Simulation summary

crystal & symmetry & system & functional & remark & result \\
\hline
TiSiO4 & P-3m1 & - & PBE & - & electron effective mass 1.22 m_e \\
ZrTiN$_2$ & No. 123 & (110) in-plane biaxial strain of +0.5% & SCAN & - & density of states within about 0.2 eV of the Fermi level 0.402 states/eV per atom; mean Fermi velocity 7.568 10⁵ m/s \\
lead iron tantalate & No. 225 & ε_[111] = +1%, uniaxial & r2SCAN & not the ground state & lattice constant a 8.012 Å; density 9.650 g/cm³; mean distance to the nearest neighbour 2.156 Å; shortest distance from Ta to its first shell of neighbours 1.986 Å; longest distance from Ta to its first shell of neighbours 1.986 Å; mean transverse strain -0.295 % \\
BaCoSO & No. 63 & - & PBE & - & magnetic moment 0.7 μB/atom \\